Simulation summary

Crystal; Case; Theory; Remark; Result
initially bare InP(110), after adsorbing 10.9 Cl per nm²; reaction 1/2 Cl2(g) → Cl(surface), 1.47 nm² cell; rev-vdW-DF2//r2SCAN+rVV10; "r2SCAN+rVV10 missed its lab check on metals; a rebuilt layer, which a real surface needn't reach"; "mean energy of reaction for building up this coverage from zero -1.61 eV; mean reaction energy between 8.2 nm⁻² and this coverage -1.57 eV"
Si(111), with one H on each top Si atom, after adsorbing 6.9 H per nm²; reaction 1/2 H2(g) → H(surface), 1.15 nm² cell; r2SCAN+rVV10; "this method missed its lab check on metals; a rebuilt layer, which a real surface needn't reach"; mean reaction energy between 5.2 nm⁻² and this coverage 0.20 eV
4H-SiC(000-1) slab whose top C atoms each carry one H, after adsorbing 2.0 HCl per nm²; reaction HCl(g) → HCl(surface, split or whole), surface unit cell of 0.98 nm²; r2SCAN+rVV10; "this method missed its lab check on metals; a rebuilt layer, which a real surface needn't reach; on the hexagonally stacked one of this polytype's two terraces"; "mean energy of reaction for building up this coverage from zero -0.48 eV; mean reaction energy between 1.0 nm⁻² and this coverage -0.42 eV"
clean Ag(111) surface after uptake of 3.5 N atoms/nm²; reaction N(g) → N(surface), surface unit cell of 0.86 nm²; RPBE//r2SCAN+rVV10; "r2SCAN+rVV10 missed its lab check; a rebuilt layer, which a real surface needn't reach"; mean energy of reaction for building up this coverage from zero -1.84 eV
β-Si3N4(10-10) with 4.5 NH2 and 4.5 NH per nm², after replacing 4.5 NH2 per nm² by Cl; reaction NH2(surface) + 1/2 Cl2(g) → Cl(surface) + 1/2 N2(g) + H2(g), 1.32 nm² cell; rev-vdW-DF2//r2SCAN+rVV10; not checked against measurements; mean energy of reaction for building up this coverage from zero -0.21 eV
initially bare CoSi2(111), ending in a Si-Co-Si trilayer, after adsorbing 16.4 Br per nm²; reaction HBr(g) → Br(surface) + 1/2 H2(g), 1.10 nm² cell; RPBE//r2SCAN+rVV10; "not checked against measurements; a rebuilt layer, which a real surface needn't reach; r2SCAN+rVV10's magnetism here may be an artefact"; mean energy of reaction for building up this coverage from zero -0.23 eV
reconstructed hydroxylated hexagonal La₂O₃(0001) (OH-terminated) with 2.5 OH/nm² replaced by Br; reaction OH(surface) + HBr(g) → Br(surface) + H2O(g), surface unit cell of 1.20 nm²; RPBE//r2SCAN+rVV10; "not checked against measurements; a rebuilt layer, which a real surface needn't reach"; "mean energy of reaction for building up this coverage from zero -1.12 eV; mean reaction energy between 0.8 nm⁻² and this coverage -1.11 eV"
hydroxylated α-Al2O3(1-102), with 4.1 terminal OH and 4.1 bridging OH per nm², after adsorbing 0.8 HF per nm²; reaction HF(g) → HF(surface, split or whole), surface unit cell of 1.22 nm²; rev-vdW-DF2//r2SCAN+rVV10; "not checked against measurements; the starting surface has a lower form"; mean energy of reaction for building up this coverage from zero -2.34 eV
HCl-exposed hydroxylated m-ZrO₂(001) (starting surface 7.5 bridging OH/nm², HCl uptake 5.6 per nm²); reaction HCl(g) → HCl(surface, split or whole), surface unit cell of 1.07 nm²; rev-vdW-DF2//r2SCAN+rVV10; "not checked against measurements; a rebuilt layer, which a real surface needn't reach"; "mean energy of reaction for building up this coverage from zero -1.05 eV; mean reaction energy between 3.7 nm⁻² and this coverage -0.60 eV"
initially bare tetragonal SrTiO3(001), SrO-ended, after adsorbing 7.4 HBr per nm²; reaction HBr(g) → HBr(surface, split or whole), 1.21 nm² cell; r2SCAN+rVV10; "not checked against measurements; a rebuilt layer, which a real surface needn't reach"; "mean energy of reaction for building up this coverage from zero -2.04 eV; mean reaction energy between 5.0 nm⁻² and this coverage -1.54 eV"
F-substituted rutile SnO₂(110) (initially bare, 4.7 O/nm² replaced, 2 F per O); reaction O(surface) + F2(g) → 2 F(surface) + 1/2 O2(g), surface unit cell of 1.29 nm²; HSE06//r2SCAN+rVV10; "not checked against measurements; sensitive to the slab's thickness"; mean energy of reaction for building up this coverage from zero -4.74 eV
initially bare Cu2O(111), after adsorbing 0.8 HBr per nm²; reaction HBr(g) → HBr(surface, split or whole), 1.24 nm² cell; RPBE//r2SCAN+rVV10; "not checked against measurements; a rebuilt layer, which a real surface needn't reach; its electronic state is in doubt"; mean energy of reaction for building up this coverage from zero -2.19 eV
initially bare Ir(100), after adsorbing 6.8 S per nm²; reaction S(g) → S(surface), 1.18 nm² cell; rev-vdW-DF2//r2SCAN+rVV10; r2SCAN+rVV10 missed its lab check; mean energy of reaction for building up this coverage from zero -5.79 eV
clean Ru(10-10) surface after uptake of 4.4 F atoms/nm²; reaction HF(g) → F(surface) + 1/2 H2(g), surface unit cell of 0.92 nm²; r2SCAN+rVV10; "this method missed its lab check; its electronic state is in doubt; r2SCAN+rVV10's magnetism here may be an artefact"; mean energy of reaction for building up this coverage from zero -0.75 eV
fluorinated anatase TiO₂(001) with 4.7 terminal F per nm², after adsorption of 4.7 HF per nm²; reaction HF(g) → HF(surface, split or whole), surface unit cell of 1.28 nm²; r2SCAN+rVV10; "not checked against measurements; a rebuilt layer, which a real surface needn't reach"; "mean energy of reaction for building up this coverage from zero -1.30 eV; mean reaction energy between 3.1 nm⁻² and this coverage -1.19 eV"
initially clean (010) facet of α-phase MoO₃ with HCl adsorbed to a surface density of 1.5 × 10¹⁴ molecules/cm²; reaction HCl(g) → HCl(surface, split or whole), surface unit cell of 1.29 nm²; HSE06//r2SCAN+rVV10; "not checked against measurements; the slab may be too thin"; "mean energy of reaction for building up this coverage from zero -0.01 eV; mean reaction energy between 0.8 nm⁻² and this coverage -0.04 eV"